Simulation summary

Compound & Method & Spacing [Å] \\
\hline
Cr(110) on CaMoO4(001) (scheelite structure) & r²SCAN+rVV10 & 1.42 \\
film of Cr(110) on rutile-type TiO2(110) & r²SCAN+rVV10 & 1.20 \\